DFT results

crystal	symmetry	case	method	computed energy gap [eV]
3R-MoS2	R3m	+1% uniaxial strain along [0001]	DSH	1.5